DFT results

Task: estimate the r2SCAN+rVV10 with HSE06 band edges result for the cadmium vacancy in CdZnTe$_{2}$ (space group Cm, No. 8) (site 2a at 0.24 0 0.74, in the growth that favours it most).
Answer: ΔH$_{f}$ (E$_{F}$ = E$_{VBM}$ + E$_{g}$/2) 0.70 eV

Q: What does r2SCAN with HSE06 band edges give for Ni on V's site in BiVO4 (space group Pbcn) (remark: further charges may be stable)?
A: The zero-phonon line for hole capture in charge state -3 is 1.98 eV, the relaxation energy for hole capture in charge state -3 is 0.78 eV, the ⟨ħω⟩ (h⁺ capture, initial q = -3) is 55 meV, the lower limit of the Huang-Rhys parameter for hole capture at q = -3 is 14.3, the ΔE$_{b}$ (classical, nonradiative hole capture, q = -3) is 0.46 eV and the emission peak energy for radiative hole capture in charge state -3 is 1.20 eV.

Q: What does HSE06 hybrid DFT give for the (001) surface of BiZrO4 (space group P-1) (ending in O over BiO, from the bulk band edges)?
A: The ionization potential (IP) is 6.71 eV.

Q: What does r2SCAN meta-GGA give for the neutral niobium vacancy in palmierite-type Ba$_{3}$Nb$_{2}$O$_{8}$ (Nb-rich)?
A: The ΔE$_{f}$ is 12.78 eV.

Task: estimate the r2SCAN meta-GGA result for a (001)-oriented surface of SrZnO$_{2}$ (strontium zinc oxide) (space group Pnma, No. 62) (outermost layer O, subsurface SrZn).
Answer: specific surface energy 1.17 J/m^2

Q: What does r2SCAN with HSE06 band edges give for N on O's site in Bi2Mg4O9 (space group P-3c1) (site 6f at 0.3 0 0.25)?
A: The trap level E$_{t}$ − E$_{v}$ (2+/3+) is 1.38 eV, the trap depth E$_{c}$ − E$_{t}$ (2+/3+) is 1.47 eV, the acceptor ionization energy (1-/0) is 2.24 eV and the trap depth E$_{c}$ − E$_{t}$ (1-/0) is 0.61 eV.

Task: estimate the HSE06 hybrid DFT result for gallium on the zinc site paired with a silicon dopant on a gallium site in InGaZnO$_{4}$ (IGZO) (space group P2/m, No. 10) (an ordered alloy).
Answer: E$_{b}$ for Ga$_\text{Zn}$[1+] + Si$_\text{Ga}$[1+] → (Ga$_\text{Zn}$–Si$_\text{Ga}$)[2+] (energy released on pairing) -0.26 eV

Q: What does HSE06 hybrid DFT give for a (110)-oriented surface of Mn$_{2}$TiO$_{4}$ (manganese orthotitanate) (space group P4$_{3}$22, No. 95) (outermost layer half a layer of Mn, subsurface O, from the bulk band edges)?
A: The ionization potential (IP) is 5.12 eV.